| Crystal | Space group | System | Method | CBM effective mass [mₑ] |
|---|---|---|---|---|
| monoclinic Lu1 O8 Sc1 Ta2 | #8 | uniaxially strained by -1% along [100] | GGA-PBE | 0.99 |